Calculated properties

| formula | symmetry | functional | largest shear thickness coupling k2 [%] | largest clamped film e31f [C/m²] | largest harvesting figure [GPa] |
|---|---|---|---|---|---|
| TlH2PO3 | Pna2_1, #33 | r2SCAN | 1.7 | 0.18 | 0.5 |
| LaWN3 | R3c | r2SCAN | 58.2 | 13 | 96.3 |
| Sr3O2(AsO4) | Cmc2_1, #36 | r2SCAN and HSE06 | 0.5 | 0.23 | 0.58 |
| MnCr2GeSe6 | R3, #146 | r2SCAN+U and HSE06 | 1.1 | 0.38 | 0.8 |
| YBiCu2O2Se2 | P4mm | r2SCAN | 5.1 | 0.89 | 2.4 |
| C4H4Li2O6 | C222_1, #20 | r2SCAN+rVV10 and r2SCAN | 0.4 | 0.09 | 0.21 |
| Cs2Ba2(CO3)3 | I2_13, #199 | r2SCAN | 0.0 | 0.02 | 0.01 |
| YAgS2 | P-42_1m, #113 | r2SCAN | 0.2 | 0.30 | 0.61 |
| CdBeSe2 | Pna21 | r2SCAN | 0.6 | 0.17 | 0.3 |
| BaSrPdF6 | Aea2, #41 | r2SCAN | 0.6 | 0.11 | 0.19 |
| K3B6O10Cl | R3m, #160 | r2SCAN | 3.6 | 0.30 | 1.9 |
| La2ZnTi3O10 | I-4m2 | r2SCAN | 0.0 | 0.04 | 0.01 |
| ordered Cd0.2Zn0.8S | P3m1, #156 | r2SCAN | 1.2 | 0.25 | 0.8 |
| Cu2MgSiSe3S | Cm | r2SCAN | 0.9 | 0.23 | 0.7 |
| SrBPO5 | P3121 | r2SCAN | 1.3 | 0.32 | 1.5 |
| Sr3Cr2HfO9 | C2, #5 | r2SCAN+U and HSE06 | 0.8 | 0.51 | 0.89 |
| BaSr3Bi2O | I4mm | r2SCAN+rVV10 and r2SCAN | 6.8 | 0.49 | 1.4 |
| Ba4OBr6 | P6_3mc, #186 | r2SCAN+rVV10 and r2SCAN | 2.3 | 0.22 | 0.63 |
| langasite-type Sr3Ga3NbSi2O14 | - | r2SCAN | 3.3 | 0.58 | 3.1 |
| ordered Mg0.8Hg0.2S | R3m, #160 | r2SCAN | 5.9 | 0.44 | 2.5 |
| AlTaO4 | Pnc2, #30 | r2SCAN | 10.8 | 1.82 | 17.9 |
| MnCr2SnO6 | R3, #146 | r2SCAN+U and HSE06 | 2.6 | 0.56 | 3.1 |
| Al2Te3 | Cc, #9 | r2SCAN+rVV10 and r2SCAN | 0.5 | 0.11 | 0.16 |
| BaZn2Ti2O7 | Imm2, #44 | r2SCAN | 16.8 | 1.61 | 19.0 |